Calculated properties

compound & space group & case & measured & method & result \\
\hline
TiNbSn2 & Pm & - & - & PET-MAD, harmonic, on a structure that the potential relaxed and DFT didn't & frequency of the softest zone-centre optic mode with a machine-learning interatomic potential (negative when imaginary) 41 1/cm; ML-potential frequency of the top Gamma-point phonon excluding the LO shift 282 1/cm; lowest vibrational wavenumber among modes that double the unit cell (machine-learned force field, negative when imaginary) 24 1/cm; MLIP minimum phonon frequency ω$_{min}$ (negative if imaginary, otherwise 0) 0 1/cm; maximum phonon frequency (machine-learning potential) 282 1/cm; first moment of the normalised phonon DOS from a machine-learned potential 152 1/cm \\
fcc iron(I) hydride & - & - & FeH (ε' (double hcp), P63/mmc): saturation moment per atom 1.1 μB (0 K, approximate, x about 1) & DFT (r2SCAN) & magnetic moment 1.27 Bohr magnetons per atom \\
Bi$_2$PN & P$\bar{1}$ & - & - & r²SCAN+rVV10 & magnetic moment 0.00 Bohr magnetons per atom \\
CaNiN (calcium nickel nitride) & P4$_2$/mmc & double counting: fixed, bands: r2scan, kelvin: 600 & - & r²SCAN+DMFT at 600 K with a fixed double counting & percentage of magnetic-ion-derived states at the poorer edge of the DMFT gap E$_g$, reported as 0 if E$_g$ is zero or set by a wide band 0.00 % \\
ZnHfO3 & R3c & - & - & DFT (r2SCAN) & magnetic moment 0.00 Bohr magnetons per atom \\
BaCo$_2$NbN$_3$ & P$\bar{4}$m2 & - & - & DFT (r2SCAN) & average volume per atom 14.3 A^3/atom \\
Mn2Fe & I4/mmm & - & - & DFT (r2SCAN) & average volume per atom 13.0 A^3/atom \\
La$_3$ScGe$_3$ & Cmce & - & - & DFT (r2SCAN) & calculated VBM–CBM gap 0.00 eV \\